{"formula": "InP(110) (clean surface)", "case": "surface In atom (bonded to 3 P, and to N of the adsorbate; 0.4 Å below the adsorbate-free surface's top heavy atom) beside intact adsorbed pyridine, coverage 0.68 per nm²", "xc": "PBEsol ΔSCF on r2SCAN+rVV10 geometries", "remark": "its lab check passed, but had no case like this; its calibration, in a metal, may not carry over", "core-level In 3d5/2 binding energy (from the vacuum level of the adsorbate-free surface, calibrated to one measured line) [eV]": 449.14}
{"formula": "germanium (100) surface (2×1) whose dimers each carry one hydrogen atom and one OH group, with all the groups on the same side of the row", "case": "In atom (in C2H6In; bonded to 2 C, and to 2 O of the surface) of reacted InMe3 (split into C2H6In (on O) and CH3 (on Ge)), coverage 0.78 per nm²", "xc": "r2SCAN ΔSCF on r2SCAN+rVV10 geometries", "remark": "its lab check passed, but had no case like this; its calibration, in a metal, may not carry over; other products may be lower", "core-level In 3d5/2 binding energy (from the vacuum level of the adsorbate-free surface, calibrated to one measured line) [eV]": 449.57}